Relaxed structures from a DFT study of an O vacancy near the interface of Si2N2O on Si(001)

They can include metastable forms and reference structures, such as a clean host or a free molecule. Learned potentials proposed many of the starting structures, and made any amorphous part.

A periodic cell (H16N100O49Si322, charge +2), relaxed in HSE06:
487
Lattice="11.5491 11.5491 0 -11.5491 11.5491 0 -0.0578 0.2343 28.0609" pbc="T T T"
O -4.19 7.514 0.054
O 7.366 7.473 0.101
N -0.226 0.243 0.162
N -0.222 11.773 0.169
N -8.045 14.885 0.361
N 3.509 14.867 0.372
Si -2.044 3.916 0.735
Si -5.012 11.507 0.683
Si 6.55 11.508 0.691
Si -2.046 15.473 0.735
Si -5.652 7.642 0.84
Si 5.914 7.64 0.876
Si -10.17 11.887 0.885
Si 1.384 11.876 0.902
Si 5.105 15.248 0.934
Si -6.45 15.251 0.943
Si 1.36 19.307 0.911
Si -1.052 7.807 1.016
Si 1.392 7.765 0.951
Si -1.847 11.654 0.988
Si 9.706 11.655 0.985
Si -1.074 19.356 1.013
Si 2.086 15.565 1.148
Si 2.083 4.013 1.154
Si -9.651 9.807 2.03
Si -1.916 5.871 2.098
Si -5.582 9.649 2.091
Si 5.976 9.656 2.107
Si 1.906 9.812 2.063
Si -5.731 13.366 2.125
Si 5.824 13.369 2.126
Si -1.924 17.422 2.103
Si 5.588 5.718 2.199
Si 5.596 17.271 2.179
Si -2.017 2.063 2.259
Si -1.785 9.681 2.26
Si -2.016 13.616 2.256
Si -1.786 21.232 2.259
Si 1.678 2.077 2.419
Si 1.927 5.968 2.389
Si 1.677 13.631 2.418
Si 1.925 17.527 2.37
Si -7.648 9.758 3.372
Si 3.912 9.762 3.389
Si -3.903 5.818 3.452
Si -7.738 13.464 3.494
Si 3.813 13.466 3.49
Si -3.904 17.366 3.46
Si -0.071 5.774 3.615
Si -3.761 9.618 3.569
Si 7.795 9.623 3.58
Si 0.096 9.749 3.629
Si -3.916 13.544 3.6
Si 7.634 13.546 3.605
Si -0.068 17.324 3.608
Si 0.101 21.298 3.617
Si -0.183 2.043 3.749
Si 3.834 5.93 3.706
Si -0.183 13.591 3.749
Si 3.836 17.485 3.686
Si -3.873 3.944 4.905
Si -3.864 7.707 4.916
Si -0.012 7.765 4.927
Si -7.681 7.9 4.914
Si 3.87 7.9 4.925
Si -7.716 11.589 4.887
Si -3.846 11.581 4.911
Si 3.836 11.597 4.894
Si 7.705 11.585 4.918
Si -7.709 15.428 4.876
Si 3.84 15.435 4.865
Si -3.873 15.489 4.907
Si -3.863 19.256 4.922
Si -0.011 19.316 4.919
Si -0.031 0.074 5.015
Si -0.032 11.627 5.021
Si -0.068 3.944 5.059
Si -0.066 15.495 5.056
Si -2.003 3.937 6.343
Si 1.934 3.893 6.276
Si -1.944 7.75 6.301
Si -5.779 7.803 6.3
Si 1.928 7.784 6.28
Si 5.773 7.801 6.307
Si -9.619 11.618 6.298
Si -5.787 11.607 6.255
Si -1.968 11.595 6.337
Si 1.932 11.621 6.301
Si 5.764 11.612 6.262
Si 9.585 11.595 6.338
Si 1.937 15.444 6.271
Si -5.8 15.482 6.256
Si -2.001 15.485 6.342
Si 5.746 15.487 6.251
Si -1.94 19.297 6.301
Si 1.927 19.333 6.273
Si 1.946 5.822 7.619
Si 5.74 5.838 7.643
Si -5.783 13.553 7.612
Si 5.765 13.56 7.613
Si 1.94 17.374 7.614
Si 5.736 17.391 7.638
Si -1.96 5.842 7.693
Si -9.647 9.696 7.657
Si -5.784 9.722 7.665
Si -1.971 9.676 7.687
Si 1.901 9.698 7.659
Si 5.766 9.724 7.668
Si 9.58 9.674 7.686
Si -9.623 13.544 7.653
Si -1.965 13.543 7.668
Si 1.929 13.547 7.654
Si 9.585 13.544 7.668
Si -1.959 17.388 7.694
Si -0.017 1.998 8.995
Si -3.898 5.833 9.028
Si 0.013 5.797 8.983
Si 3.831 5.808 9.021
Si -7.716 9.712 9.02
Si -0.019 9.689 9.021
Si 3.832 9.712 9.02
Si -0.016 13.548 8.994
Si -7.698 13.569 8.991
Si -3.887 13.551 9.016
Si 3.851 13.572 8.997
Si 7.661 13.553 9.014
Si 0.012 17.342 8.985
Si -3.895 17.377 9.032
Si 3.824 17.365 9.015
Si -0.017 21.235 9.019
Si -3.889 9.719 9.055
Si 7.662 9.718 9.055
Si 0.008 7.719 10.32
Si 3.831 7.75 10.33
Si 0.006 19.266 10.32
Si 3.826 19.302 10.333
Si -0.018 0.09 10.359
Si -0.002 3.896 10.398
Si -3.903 7.763 10.359
Si 7.648 7.761 10.359
Si -0.017 11.641 10.361
Si -7.713 11.674 10.362
Si -3.887 11.664 10.41
Si 3.837 11.671 10.365
Si 7.663 11.665 10.406
Si -7.718 15.439 10.425
Si -3.882 15.443 10.418
Si -0.007 15.44 10.403
Si 3.819 15.454 10.42
Si 7.665 15.45 10.412
Si -1.933 7.721 11.634
Si -1.933 19.268 11.634
Si -5.827 7.727 11.708
Si 5.724 7.719 11.705
Si 1.921 7.752 11.687
Si 9.617 11.649 11.724
Si -9.637 11.706 11.714
Si -1.932 11.652 11.727
Si 1.911 11.709 11.718
Si 1.916 19.302 11.692
Si -1.935 3.888 11.762
Si 1.901 3.886 11.808
Si -5.824 11.682 11.767
Si 5.728 11.671 11.765
Si -5.8 15.412 11.807
Si -1.937 15.429 11.774
Si 1.893 15.442 11.816
Si 5.739 15.432 11.79
Si -1.921 9.649 12.941
Si -9.655 9.738 12.947
Si 1.908 9.736 12.945
Si -1.924 21.196 12.942
Si -5.872 9.686 12.975
Si 5.698 9.671 12.981
Si -1.97 5.855 13.06
Si 1.934 5.86 13.101
Si -5.796 17.357 13.111
Si -1.972 17.401 13.06
Si 1.916 17.415 13.113
Si 5.75 17.369 13.116
Si -1.885 1.976 13.174
Si -1.894 13.514 13.194
Si 5.719 13.555 13.242
Si -9.655 13.533 13.254
Si -5.809 13.536 13.283
Si 1.891 13.536 13.261
Si 7.668 9.528 14.197
Si -3.895 9.552 14.172
Si -7.791 9.701 14.331
Si 3.773 9.698 14.327
Si 0.003 9.804 14.275
Si -0.006 21.368 14.278
Si -0.04 5.967 14.374
Si -0.059 17.536 14.393
Si -3.867 5.775 14.476
Si 3.856 5.796 14.499
Si 7.731 13.469 14.505
Si -3.871 17.312 14.466
Si 3.848 17.346 14.5
Si -3.793 13.447 14.581
Si -0.022 2.023 14.685
Si -7.76 13.53 14.705
Si 3.793 13.534 14.698
Si -0.029 13.59 14.695
Si 7.664 11.354 15.582
Si -4.018 7.785 15.7
Si 3.784 7.804 15.699
Si 0.021 7.968 15.653
Si -3.872 11.29 15.658
Si -3.951 19.287 15.725
Si 3.738 19.351 15.701
Si -0.038 19.544 15.671
Si 0.039 4.174 15.842
Si -3.757 3.862 15.882
Si -7.771 11.44 15.905
Si 3.821 11.441 15.897
Si -0.054 11.474 15.935
Si -3.734 15.43 15.913
Si -0.007 15.738 15.86
Si -0.115 23.032 15.943
Si 3.806 4.002 16.077
Si 3.797 15.55 16.074
Si -2.004 8.13 16.801
Si -5.736 10.679 16.91
Si 5.856 10.676 16.884
Si -2.01 19.766 16.914
Si -5.955 8.179 17.048
Si 5.652 8.174 17.044
Si 1.89 7.861 17.091
Si 1.831 19.414 17.087
Si -2.083 11.069 17.194
Si 9.358 11.108 17.163
Si -5.666 15.214 17.224
Si 5.876 15.198 17.219
Si -1.814 4.319 17.263
Si 1.824 4.659 17.343
Si -9.734 11.101 17.268
Si 1.878 11.106 17.261
Si -1.827 15.969 17.327
Si 1.794 16.191 17.326
N 1.732 6.32 18.049
N 1.946 9.445 17.995
O -2.225 12.486 18.034
O 9.268 12.539 18.006
N 1.677 17.851 18.032
N 1.901 20.992 17.988
N 9.08 9.585 18.05
H -1.483 3.302 18.276
Si -1.851 6.475 18.314
N -2.19 9.399 18.264
N -5.488 13.736 18.269
N 6.066 13.728 18.256
H -1.508 14.89 18.287
O -6.251 7.242 18.404
O 5.3 7.269 18.411
O 1.498 3.524 18.503
O 1.5 15.039 18.481
Si -1.796 18.133 18.472
N -9.634 12.213 18.615
N 1.949 12.198 18.621
N -5.285 16.237 18.627
N 6.282 16.221 18.616
Si -5.418 12.044 18.731
Si 6.15 12.03 18.715
N -3.336 7.017 19.066
N -3.305 18.705 19.1
N -0.542 7.237 19.319
Si 1.705 2.216 19.424
Si 5.462 5.986 19.41
Si 1.729 13.756 19.426
Si 5.47 17.507 19.402
Si -3.444 8.671 19.514
Si 8.282 8.851 19.48
Si -2.72 12.992 19.487
Si 8.83 12.993 19.485
Si -4.952 14.813 19.51
Si 6.623 14.794 19.497
N -6.714 11.232 19.624
N 4.852 11.206 19.594
N -0.541 18.593 19.648
Si 1.048 6.646 19.654
Si -1.05 8.839 19.68
Si 1.699 9.511 19.694
Si -8.261 11.903 19.723
Si 3.329 11.908 19.723
Si 1.101 18.101 19.683
Si 1.65 20.996 19.69
H -3.657 6.457 19.848
O -4.851 9.338 19.87
O 6.793 9.38 19.948
N -4.06 11.988 19.867
N 7.476 12.022 19.878
H -3.663 18.225 19.919
N 4.049 5.164 19.978
O 0.115 9.876 19.965
N -8.21 13.607 19.985
N 3.367 13.604 19.986
N -3.349 14.541 19.956
N 8.228 14.558 19.953
N 4.091 16.675 19.997
O 0.076 21.199 20.035
N 2.101 19.452 20.345
N 2.003 7.969 20.396
O 10.097 12.71 20.449
O -1.447 12.723 20.452
N -9.027 10.618 20.614
Si -7.486 14.997 20.649
N 2.552 10.65 20.654
Si 4.112 14.968 20.673
Si -0.716 19.951 20.722
N 1.226 5.401 20.779
O -5.305 6.486 20.8
O 6.214 6.49 20.819
N -2.311 8.824 20.82
Si -6.101 10.025 20.764
Si 5.494 10.021 20.758
O -5.894 14.704 20.843
O 5.703 14.67 20.844
N 1.331 16.856 20.782
N 0.757 2.524 20.918
N 0.797 14.042 20.932
N -2.333 20.353 20.939
Si 2.92 5.514 21.206
Si 2.983 17.024 21.241
N -6.837 8.598 21.468
N 4.682 8.615 21.465
Si -0.735 2.067 21.587
Si -4.052 11.861 21.583
Si 7.469 11.889 21.594
Si -0.718 13.637 21.58
Si -3.141 14.803 21.663
Si 8.407 14.805 21.668
O -1.534 3.497 21.787
N 2.966 3.924 21.828
Si 1.259 3.95 21.754
Si 3.035 8.146 21.828
O -1.535 15.053 21.76
Si 1.336 15.448 21.792
Si 3.052 19.676 21.82
N 3.052 15.434 21.884
N -5.513 11.11 22.001
N 5.993 11.151 21.992
H -3.884 4.432 22.099
Si -5.65 7.445 22.091
Si 5.878 7.461 22.104
H -3.893 15.965 22.116
O -0.048 19.737 22.189
Si -9.139 10.769 22.289
Si 2.388 10.78 22.324
N -2.808 10.966 22.334
N 8.68 10.98 22.348
Si -2.808 9.285 22.391
N 3.028 6.59 22.51
Si 8.666 9.296 22.48
N -3.523 13.301 22.464
N 8.019 13.32 22.485
N 3.054 18.128 22.516
N -4.323 8.462 22.662
N 7.146 8.477 22.736
O -7.929 11.691 22.742
O -10.479 11.444 22.825
O 1.049 11.462 22.846
O 3.595 11.618 22.9
N -8.995 9.249 22.996
N 2.423 9.224 22.999
N -0.813 1.424 23.206
Si -6.413 11.863 23.232
N -0.813 13.003 23.206
Si 5.137 11.859 23.266
N 0.786 4.289 23.439
N -6.167 6.391 23.449
Si -2.411 12.292 23.391
Si 9.119 12.268 23.408
N -6.389 13.576 23.368
N 5.126 13.571 23.38
H -5.516 14.081 23.388
H 5.998 14.081 23.375
N 0.789 15.807 23.428
N 5.365 6.401 23.465
H -4.725 8.903 23.49
H 6.784 8.783 23.638
Si -0.473 19.622 23.748
O -3.606 6.049 23.815
Si 0.798 1.092 23.878
N -1.001 6.535 23.9
N -1.764 9.181 23.893
Si 0.794 12.677 23.891
N -9.355 13.675 23.935
O -3.617 17.604 23.856
N -1.034 18.048 23.946
N -1.835 20.679 23.913
Si 3.768 5.969 23.971
N 2.175 13.706 23.964
Si 3.77 17.528 23.989
Si -0.56 8.084 24.223
Si -7.678 14.147 24.293
Si 3.843 14.157 24.308
N 3.489 4.311 24.399
Si -0.249 16.647 24.412
Si -0.211 5.123 24.458
N 3.487 15.876 24.451
Si 1.893 3.667 24.633
Si -5.023 5.972 24.591
Si -5.032 17.543 24.615
Si 2.194 9.393 24.685
Si 1.872 15.268 24.697
Si 2.156 20.902 24.653
Si -2.365 5.928 24.786
N -6.133 11.365 24.832
Si -2.358 17.492 24.821
H -9.838 10.685 24.936
N 5.482 11.371 24.852
N -3.042 11.632 24.888
N 8.525 11.587 24.912
N 0.853 19.751 24.853
N -1.664 4.388 25.017
N 0.881 8.243 25.002
H 1.745 10.718 24.982
N -1.688 15.909 25.02
H -6.375 10.437 25.151
H 5.356 10.421 25.165
O 6.578 16.043 25.239
Si -2.377 10.124 25.271
Si 9.205 10.052 25.28
O -5.016 16.058 25.258
N 3.221 6.791 25.409
O -10.992 12.292 25.443
O 0.544 12.27 25.442
N 3.209 18.363 25.391
O -5.096 7.129 25.734
O 3.468 9.302 25.731
O 6.437 7.162 25.752
O -8.139 9.321 25.753
N 0.72 17.035 25.832
N 0.642 5.57 25.911
Si 1.513 18.52 25.864
Si 1.576 6.946 25.962
O -3.482 9.216 26.029
N -7.43 13.637 25.959
N 4.117 13.619 25.968
O 8.09 9.208 26.121
Si -6.131 12.546 26.077
Si 5.43 12.547 26.091
N -4.694 13.536 26.148
O -2.603 6.76 26.16
N 6.869 13.531 26.158
O -2.649 18.238 26.232
N 1.643 3.279 26.311
O -1.156 10.517 26.262
N -1.757 13.311 26.337
N 9.79 13.312 26.317
O -1.13 22.059 26.269
Si 8.257 12.547 26.377
Si -3.299 12.575 26.388
N 1.633 14.77 26.352
Si -1.79 3.451 26.455
Si 10.972 12.045 26.539
Si -1.791 15.008 26.458
Si -3.85 7.739 26.563
Si -0.577 12.056 26.553
Si -4.675 15.201 26.618
Si 6.882 15.191 26.615
Si -3.846 19.272 26.604
Si 3.592 7.958 26.658
Si 3.532 19.508 26.65
Si -8.611 14.003 27.14
Si 2.942 13.97 27.159
Si 0.799 4.415 27.272
Si 0.807 15.959 27.264
N -3.17 3.923 27.367
N 2.054 7.66 27.44
N -3.178 15.446 27.381
N 1.978 19.198 27.389
O -6.104 11.692 27.469
O 5.45 11.694 27.484
O -5.763 15.794 27.609
O 5.782 15.788 27.589
N -0.759 3.987 27.698
O -6.834 8.028 27.71
O 4.76 8.055 27.721
H -1.513 8.174 27.661
N -0.762 15.564 27.697
H -1.535 19.718 27.66
O 2.406 12.549 27.796
O -9.164 12.59 27.774
N -3.41 11.853 28.002
N 8.146 11.856 28.009

A periodic cell (H16N100O49Si322, charge +1, net moment 1 μB), relaxed in HSE06:
487
Lattice="11.5491 11.5491 0 -11.5491 11.5491 0 -0.0578 0.2343 28.0609" pbc="T T T"
O -4.198 7.508 0.076
O 7.36 7.474 0.1
N -0.226 0.248 0.161
N -0.225 11.768 0.165
N -8.045 14.881 0.366
N 3.506 14.871 0.373
Si -2.04 3.919 0.721
Si -5.007 11.501 0.676
Si 6.551 11.508 0.682
Si -2.047 15.462 0.73
Si -5.658 7.641 0.849
Si 5.906 7.628 0.875
Si 1.381 7.76 0.934
Si -10.171 11.889 0.885
Si 1.378 11.875 0.895
Si -6.45 15.243 0.944
Si 5.104 15.248 0.931
Si 1.36 19.308 0.913
Si -1.06 7.807 1.017
Si -1.849 11.649 0.979
Si 9.706 11.659 0.981
Si -1.075 19.354 1.014
Si 2.078 4.02 1.141
Si 2.083 15.565 1.148
Si -9.654 9.809 2.034
Si -1.919 5.869 2.096
Si -5.586 9.65 2.094
Si 5.972 9.652 2.098
Si 1.9 9.807 2.052
Si -5.733 13.358 2.126
Si 5.822 13.367 2.123
Si -1.924 17.415 2.099
Si 5.592 5.71 2.202
Si 5.593 17.268 2.183
Si -2.015 2.068 2.253
Si -1.788 9.68 2.259
Si -2.018 13.609 2.253
Si -1.788 21.234 2.255
Si 1.676 2.085 2.413
Si 1.925 5.971 2.383
Si 1.674 13.628 2.415
Si 1.924 17.526 2.371
Si -7.651 9.759 3.374
Si 3.907 9.76 3.381
Si -3.903 5.815 3.451
Si -7.742 13.463 3.492
Si 3.81 13.464 3.488
Si -3.902 17.36 3.461
Si -0.072 5.772 3.611
Si -3.763 9.618 3.569
Si 7.791 9.621 3.574
Si 0.095 9.748 3.625
Si -3.917 13.54 3.599
Si 7.635 13.545 3.599
Si -0.07 17.322 3.607
Si 0.096 21.298 3.617
Si -0.183 2.043 3.746
Si 3.832 5.927 3.702
Si -0.186 13.589 3.747
Si 3.833 17.481 3.688
Si -3.874 3.942 4.904
Si -3.866 7.705 4.915
Si -0.013 7.764 4.924
Si -7.683 7.899 4.914
Si 3.869 7.899 4.92
Si -7.72 11.59 4.888
Si -3.847 11.579 4.912
Si 3.834 11.594 4.89
Si 7.704 11.584 4.913
Si -7.711 15.426 4.875
Si 3.837 15.431 4.866
Si -3.872 15.484 4.907
Si -3.863 19.255 4.918
Si -0.013 19.314 4.918
Si -0.033 0.075 5.014
Si -0.032 11.625 5.019
Si -0.068 3.944 5.057
Si -0.068 15.493 5.055
Si -2.004 3.936 6.342
Si 1.933 3.892 6.275
Si -1.944 7.749 6.299
Si -5.78 7.802 6.3
Si 1.928 7.782 6.277
Si 5.772 7.801 6.304
Si -9.621 11.618 6.299
Si -5.789 11.607 6.256
Si -1.968 11.593 6.337
Si 1.931 11.619 6.299
Si 5.762 11.611 6.258
Si 9.583 11.595 6.336
Si 1.935 15.442 6.272
Si -5.801 15.481 6.255
Si -2.001 15.482 6.343
Si 5.745 15.485 6.251
Si -1.942 19.297 6.3
Si 1.925 19.332 6.273
Si 1.946 5.822 7.618
Si 5.74 5.837 7.641
Si -5.784 13.553 7.612
Si 5.764 13.558 7.612
Si 1.939 17.372 7.614
Si 5.735 17.39 7.638
Si -1.96 5.841 7.692
Si -9.648 9.695 7.658
Si -5.785 9.721 7.665
Si -1.971 9.674 7.687
Si 1.901 9.696 7.658
Si 5.766 9.723 7.665
Si 9.579 9.674 7.685
Si -9.625 13.544 7.654
Si -1.965 13.541 7.669
Si 1.928 13.545 7.654
Si 9.583 13.543 7.668
Si -1.96 17.387 7.694
Si -0.018 1.998 8.996
Si -3.898 5.832 9.028
Si 0.013 5.797 8.982
Si 3.831 5.808 9.021
Si -7.717 9.712 9.021
Si -0.018 9.687 9.021
Si 3.832 9.711 9.019
Si -0.016 13.546 8.996
Si -7.699 13.569 8.992
Si -3.888 13.55 9.017
Si 3.851 13.571 8.998
Si 7.66 13.553 9.015
Si 0.011 17.342 8.986
Si -3.896 17.376 9.032
Si 3.823 17.365 9.015
Si -0.018 21.235 9.02
Si -3.889 9.719 9.055
Si 7.662 9.718 9.055
Si 0.008 7.718 10.321
Si 3.831 7.75 10.33
Si 0.006 19.265 10.32
Si 3.826 19.301 10.334
Si -0.018 0.09 10.36
Si -0.003 3.896 10.399
Si -3.903 7.763 10.36
Si 7.648 7.76 10.359
Si -0.016 11.639 10.362
Si -7.713 11.674 10.363
Si -3.887 11.663 10.411
Si 3.837 11.67 10.366
Si 7.663 11.665 10.407
Si -7.718 15.44 10.425
Si -3.882 15.443 10.419
Si -0.007 15.439 10.404
Si 7.665 15.45 10.413
Si 3.819 15.453 10.421
Si -1.933 7.721 11.634
Si -1.933 19.269 11.635
Si -5.827 7.726 11.709
Si 5.724 7.719 11.706
Si 1.921 7.752 11.688
Si 9.617 11.649 11.726
Si -9.637 11.707 11.716
Si -1.932 11.651 11.729
Si 1.911 11.708 11.721
Si 1.916 19.302 11.692
Si -1.935 3.889 11.764
Si 1.901 3.887 11.809
Si -5.824 11.682 11.769
Si 5.729 11.671 11.767
Si -5.8 15.412 11.809
Si -1.937 15.429 11.775
Si 1.893 15.441 11.817
Si 5.739 15.433 11.792
Si -1.921 9.648 12.944
Si -9.654 9.738 12.947
Si 1.908 9.735 12.948
Si -1.924 21.197 12.944
Si -5.871 9.686 12.977
Si 5.699 9.671 12.983
Si -1.97 5.856 13.062
Si 1.934 5.861 13.103
Si -5.796 17.358 13.113
Si -1.972 17.401 13.06
Si 1.917 17.415 13.114
Si 5.751 17.369 13.119
Si -1.885 1.977 13.176
Si -1.893 13.513 13.196
Si 5.72 13.555 13.244
Si -9.654 13.535 13.256
Si -5.808 13.536 13.285
Si 1.891 13.535 13.263
Si 7.669 9.53 14.199
Si -3.894 9.551 14.176
Si -7.791 9.701 14.332
Si 3.775 9.697 14.33
Si 0.003 9.804 14.279
Si -0.005 21.369 14.279
Si -0.04 5.97 14.376
Si -0.058 17.536 14.394
Si -3.867 5.777 14.479
Si 3.857 5.797 14.501
Si 7.731 13.472 14.509
Si -3.871 17.313 14.467
Si 3.848 17.346 14.502
Si -3.792 13.445 14.584
Si -0.021 2.027 14.688
Si -7.76 13.532 14.709
Si 3.794 13.533 14.701
Si -0.029 13.587 14.699
Si 7.666 11.355 15.584
Si -4.013 7.786 15.706
Si 3.785 7.804 15.704
Si 0.021 7.969 15.658
Si -3.867 11.289 15.663
Si -3.949 19.289 15.728
Si 3.74 19.352 15.703
Si -0.034 19.544 15.671
Si 0.039 4.18 15.846
Si -3.755 3.866 15.886
Si -7.77 11.439 15.906
Si 3.821 11.44 15.899
Si -0.056 11.472 15.941
Si -3.735 15.43 15.913
Si -0.006 15.737 15.86
Si -0.113 23.034 15.944
Si 3.807 4.005 16.081
Si 3.798 15.549 16.077
Si -2.002 8.134 16.811
Si -5.736 10.681 16.912
Si 5.858 10.678 16.889
Si -2.005 19.768 16.915
Si 5.655 8.173 17.048
Si 1.89 7.863 17.098
Si -5.953 8.18 17.051
Si 1.833 19.414 17.09
Si -2.083 11.061 17.206
Si 9.362 11.113 17.165
Si -5.665 15.215 17.229
Si 5.877 15.201 17.223
Si -1.814 4.327 17.269
Si 1.824 4.667 17.35
Si -9.732 11.103 17.272
Si 1.879 11.105 17.265
Si -1.827 15.97 17.325
Si 1.794 16.191 17.33
N 1.952 9.445 17.995
N 9.088 9.588 18.048
O -2.226 12.484 18.035
O 9.271 12.545 18.004
N 1.677 17.85 18.034
N 1.9 20.993 17.989
N 1.73 6.325 18.054
H -1.48 3.303 18.275
Si -1.85 6.481 18.327
N -2.189 9.403 18.261
N -5.485 13.738 18.268
N 6.071 13.73 18.257
H -1.51 14.889 18.283
O -6.256 7.24 18.4
O 5.309 7.266 18.412
O 1.499 3.523 18.498
O 1.496 15.04 18.482
Si -1.791 18.133 18.472
N -9.634 12.215 18.615
N 1.953 12.201 18.618
N -5.277 16.237 18.628
N 6.28 16.224 18.617
Si -5.42 12.046 18.734
Si 6.154 12.034 18.72
N -3.34 7.024 19.067
N -3.3 18.709 19.094
N -0.541 7.238 19.329
Si 1.707 2.219 19.426
Si 5.469 5.984 19.415
Si 1.73 13.756 19.428
Si 5.468 17.509 19.406
Si -3.444 8.681 19.519
Si 8.29 8.854 19.48
Si -2.718 12.99 19.491
Si 8.834 13.001 19.485
Si -4.944 14.812 19.513
Si 6.625 14.797 19.5
N -6.718 11.231 19.62
N 4.858 11.211 19.597
N -0.539 18.59 19.649
Si 1.051 6.652 19.669
Si -1.048 8.837 19.709
Si 1.7 9.511 19.698
Si -8.261 11.905 19.724
Si 3.332 11.908 19.728
Si 1.104 18.1 19.688
Si 1.649 20.996 19.694
H -3.658 6.469 19.854
O -4.86 9.342 19.855
O 6.804 9.389 19.938
O 0.117 9.884 19.948
N -4.064 11.994 19.865
N 7.483 12.027 19.877
H -3.666 18.229 19.91
N 4.055 5.164 19.979
N -8.206 13.61 19.98
N 3.37 13.608 19.979
N -3.342 14.542 19.96
N 8.23 14.564 19.955
N 4.088 16.676 19.998
O 0.074 21.195 20.036
N 2.098 19.451 20.348
N 2.013 7.973 20.398
O -1.44 12.722 20.447
O 10.104 12.715 20.445
N -9.033 10.621 20.614
N 2.554 10.651 20.649
Si -7.481 14.997 20.651
Si 4.112 14.969 20.673
Si -0.714 19.946 20.726
N 1.236 5.395 20.777
O -5.311 6.487 20.801
O 6.232 6.48 20.82
N -2.324 8.835 20.82
Si -6.099 10.024 20.766
Si 5.503 10.018 20.756
O -5.888 14.702 20.842
O 5.702 14.672 20.843
N 1.332 16.856 20.787
N 0.764 2.523 20.916
N 0.8 14.039 20.934
N -2.33 20.349 20.941
Si 2.926 5.515 21.21
Si 2.985 17.023 21.248
N 4.7 8.602 21.438
N -6.843 8.598 21.462
Si -0.729 2.071 21.587
Si -4.055 11.865 21.585
Si 7.479 11.888 21.593
Si -0.713 13.625 21.587
Si -3.134 14.797 21.672
Si 8.412 14.81 21.674
O -1.528 3.499 21.779
Si 1.265 3.949 21.762
N 2.974 3.924 21.83
Si 3.051 8.153 21.832
O -1.527 15.044 21.766
Si 1.336 15.445 21.796
Si 3.054 19.676 21.822
N 3.052 15.431 21.885
N -5.521 11.121 21.995
N 6.007 11.148 21.992
H -3.879 4.436 22.112
Si -5.648 7.451 22.095
Si 5.884 7.454 22.102
H -3.881 15.966 22.117
O -0.048 19.732 22.193
Si -9.141 10.772 22.29
Si 2.417 10.789 22.325
N -2.813 10.971 22.312
N 8.692 10.98 22.346
Si -2.796 9.286 22.417
N 3.034 6.595 22.508
Si 8.669 9.296 22.483
N -3.52 13.301 22.473
N 8.028 13.32 22.482
N 3.059 18.128 22.52
N -4.338 8.477 22.643
N 7.15 8.476 22.735
O -7.934 11.7 22.734
O -10.479 11.446 22.831
O 1.067 11.447 22.848
O 3.608 11.709 22.809
N -8.995 9.252 22.996
N 2.539 9.257 23.017
N -0.81 1.427 23.204
Si -6.418 11.872 23.228
Si 5.14 11.879 23.249
N -0.805 12.985 23.206
N 0.781 4.271 23.43
Si -2.409 12.266 23.393
Si 9.127 12.271 23.407
N -6.396 13.584 23.371
N 5.155 13.591 23.393
H -5.52 14.084 23.402
H 6.028 14.097 23.427
N 0.791 15.809 23.435
N -6.159 6.398 23.46
N 5.367 6.398 23.464
H -4.722 8.887 23.496
H 6.777 8.795 23.629
O -3.592 6.093 23.842
Si -0.375 8.135 23.761
Si -0.474 19.62 23.754
Si 0.802 1.101 23.881
N -0.978 6.548 23.905
N -1.799 9.139 23.878
Si 0.803 12.658 23.894
N -9.357 13.684 23.945
O -3.617 17.598 23.863
N -1.833 20.68 23.917
Si 3.762 5.98 23.981
N 2.182 13.7 23.965
Si 3.78 17.53 23.995
N -1.035 18.045 23.951
Si -7.687 14.157 24.297
Si 3.854 14.161 24.309
N 3.484 4.319 24.405
Si -0.222 5.14 24.426
N 3.489 15.876 24.449
Si -0.247 16.647 24.422
Si 1.881 3.686 24.647
Si -5.005 5.992 24.605
Si -5.035 17.537 24.617
Si 2.205 9.38 24.695
Si 1.878 15.257 24.69
Si 2.158 20.904 24.653
Si -2.321 6.002 24.793
N -6.139 11.367 24.825
N 5.445 11.37 24.838
Si -2.359 17.485 24.828
H -9.834 10.687 24.938
N -3.027 11.59 24.886
N 8.524 11.59 24.91
N 0.855 19.752 24.854
N -1.673 4.412 25.013
N 0.883 8.264 24.952
H 1.829 10.738 24.962
N -1.685 15.903 25.025
H -6.349 10.43 25.138
Si -2.344 10.057 25.248
H 5.255 10.428 25.151
O 6.572 16.052 25.238
Si 9.204 10.055 25.283
O -5.015 16.051 25.261
N 3.213 6.795 25.408
O -10.992 12.288 25.442
O 0.554 12.27 25.447
N 3.207 18.358 25.399
O -5.105 7.14 25.756
O 6.436 7.155 25.755
O -8.137 9.317 25.753
O 3.474 9.3 25.768
N 0.702 17.049 25.85
N 0.682 5.547 25.872
Si 1.529 6.991 25.911
Si 1.51 18.523 25.869
N -7.426 13.638 25.963
N 4.119 13.626 25.971
O -3.473 9.218 26.072
O 8.091 9.206 26.123
Si -6.13 12.543 26.072
Si 5.427 12.547 26.081
N -4.684 13.52 26.138
N 6.867 13.532 26.148
O -2.618 6.741 26.207
O -2.649 18.236 26.238
N 1.641 3.26 26.322
O -1.146 10.501 26.26
N -1.758 13.294 26.33
N 9.792 13.326 26.312
N 1.635 14.779 26.349
O -1.136 22.067 26.274
Si -1.789 3.475 26.436
Si -3.293 12.54 26.366
Si 8.261 12.559 26.372
Si -0.579 12.03 26.542
Si 10.969 12.056 26.536
Si -1.789 14.988 26.457
Si -3.846 7.739 26.583
Si -4.671 15.183 26.614
Si 6.884 15.197 26.606
Si -3.849 19.27 26.603
Si 3.571 7.937 26.665
Si 3.532 19.507 26.653
Si -8.61 13.996 27.142
Si 2.941 13.975 27.157
Si 0.804 4.428 27.252
Si 0.803 15.96 27.263
N -3.172 3.914 27.369
N 2.025 7.648 27.429
N -3.175 15.435 27.378
N 1.977 19.204 27.393
O -6.103 11.688 27.465
O 5.454 11.693 27.475
O -5.756 15.771 27.612
O 5.783 15.783 27.589
N -0.757 4.006 27.688
O -6.845 8.03 27.726
O 4.735 8.01 27.741
H -1.521 8.174 27.665
N -0.76 15.544 27.699
H -1.534 19.715 27.662
O -9.154 12.58 27.782
O 2.405 12.556 27.798
N -3.41 11.846 28.001
N 8.148 11.863 28.005
